Simulation summary

crystal & symmetry & method & result & experiment \\
\hline
δ-TaON & - & r2SCAN meta-GGA & density 8.93 g/cm³; energy above competing phases 74 meV/atom; cohesive energy 7.30 eV/atom & - \\
CuNb3S6 & P6322 & r²SCAN+rVV10 & formation energy -1.16 eV per atom & - \\
Ba2 Cl2 Eu1 I4 & Cc & GGA-PBE & density 3.97 g/cm³; energy above competing phases 72 meV/atom; cohesive energy 3.51 eV/atom & - \\
Li2 Mn1 Pt2 & P-1 & r2SCAN meta-GGA & volume 14.3 Å³ per atom & - \\
Al12 Mg16 Nb1 & I-43m & r2SCAN meta-GGA & volume 19.2 Å³ per atom & - \\
IrP2 & P21/c & r²SCAN+rVV10 & density 9.27 g/cm³; energy above competing phases -144 meV/atom; cohesive energy 5.72 eV/atom & density = 9.32 g/cm³ (300 K) \\
Fe2 I4 Se1 & C2 & GGA-PBE & net magnetic moment 0.00 μB per atom & - \\
In6 Pd5 & P4/mmm & GGA-PBE & net magnetic moment 0.00 μB per atom & - \\
Cs2 F6 Ga1 Li1 & P-3m1 & r²SCAN+rVV10 & bulk modulus 33 GPa & - \\
rock-salt MnS & - & HSE06 hybrid DFT & net magnetic moment 0.00 μB per atom & - \\
B1 Be1 La1 & P-6m2 & r2SCAN meta-GGA & net magnetic moment 0.05 μB per atom & - \\
Nb1 O6 Ra2 Sc1 & R-3m & HSE06 hybrid DFT & calculated band gap 4.08 eV & - \\